Computed values

DFT (r2SCAN) predicts that Ba3Au2Ga2 (space group Immm, no. 71) has a Vzz at the Au nucleus of -29.1 ×10²¹ V/m², an EFG asymmetry parameter η at the Au site of 0.40, an unsigned quadrupole coupling constant (QCC) of Au of 385 MHz and a max. NQR freq. (Au) of 198 MHz.

r2SCAN+rVV10 gives K2AuAs (space group Cmcm, no. 63) a Vzz at the Au nucleus of -50.3 ×10²¹ V/m² and an EFG asymmetry parameter η at the Au site of 0.18.

DFT (r2SCAN) predicts that AcRuIrGe2 (space group I-4m2, no. 119) has a Vzz at the Ir nucleus of 6.52 ×10²¹ V/m², an EFG asymmetry parameter η at the Ir site of 0.00, an unsigned quadrupole coupling constant (QCC) of Ir of 129 MHz and a max. NQR freq. (Ir) of 64.3 MHz.

DFT (r2SCAN) gives PtAuZn4 (space group C2/m, no. 12) a Vzz at the Pt nucleus of 12.9 ×10²¹ V/m², an EFG asymmetry parameter η at the Pt site of 0.04, a Vzz at the Au nucleus of 15.1 ×10²¹ V/m², an EFG asymmetry parameter η at the Au site of 0.10, an unsigned quadrupole coupling constant (QCC) of Au of 200 MHz and a max. NQR freq. (Au) of 100 MHz.

DFT (r2SCAN) predicts that Ba4SrPt (space group Cmcm) has a Vzz at the Sr nucleus of -0.55 ×10²¹ V/m², an EFG asymmetry parameter η at the Sr site of 0.38, an unsigned quadrupole coupling constant (QCC) of Sr of 4.07 MHz, a max. NQR freq. (Sr) of 0.670 MHz, a Vzz at the Pt nucleus of -6.20 ×10²¹ V/m² and an EFG asymmetry parameter η at the Pt site of 0.07.

DFT (r2SCAN) predicts that PtAu2Ga2Sn2 (space group C2/m) has a Vzz at the Pt nucleus of 7.93 ×10²¹ V/m², an EFG asymmetry parameter η at the Pt site of 0.32, a Vzz at the Au nucleus of -9.95 ×10²¹ V/m², an EFG asymmetry parameter η at the Au site of 0.68, an unsigned quadrupole coupling constant (QCC) of Au of 132 MHz and a max. NQR freq. (Au) of 70.7 MHz.

DFT (r2SCAN) predicts that La2IrPdC (space group P4/mmm, no. 123) has a Vzz at the Ir nucleus of -78.6 ×10²¹ V/m² and an EFG asymmetry parameter η at the Ir site of 0.00.

DFT (r2SCAN) gives HfFeIr (space group Imma, no. 74) a Vzz at the Hf nucleus of -1.35 ×10²¹ V/m², an EFG asymmetry parameter η at the Hf site of 0.01, an unsigned quadrupole coupling constant (QCC) of Hf of 110 MHz, a max. NQR freq. (Hf) of 23.6 MHz and an EFG asymmetry parameter η at the Fe site of 0.13.

DFT (r2SCAN) gives La2Cu4AuGa3 (space group P-4m2, no. 115) a Vzz at the Au nucleus of 21.9 ×10²¹ V/m² and an EFG asymmetry parameter η at the Au site of 0.00.

DFT (r2SCAN) predicts that IrCu2 (space group P-3m1, no. 164) has a Vzz at the Ir nucleus of 11.9 ×10²¹ V/m², an EFG asymmetry parameter η at the Ir site of 0.00, an unsigned quadrupole coupling constant (QCC) of Ir of 235 MHz and a max. NQR freq. (Ir) of 117 MHz.

DFT (r2SCAN) gives CaTaVIr2 (space group I-4m2, no. 119) a Vzz at the Ir nucleus of -26.0 ×10²¹ V/m², an EFG asymmetry parameter η at the Ir site of 0.00, an unsigned quadrupole coupling constant (QCC) of Ir of 514 MHz and a max. NQR freq. (Ir) of 257 MHz.

DFT (r2SCAN) gives Pd4Cu3Au (space group Pmma, no. 51) a Vzz at the Au nucleus of -2.05 ×10²¹ V/m², an EFG asymmetry parameter η at the Au site of 0.75, an unsigned quadrupole coupling constant (QCC) of Au of 27.0 MHz and a max. NQR freq. (Au) of 14.7 MHz.